formula, space group, method, energy spacing of the two uppermost valence bands [eV]
Na2SrThS4, P2/m, r²SCAN+rVV10, 0.03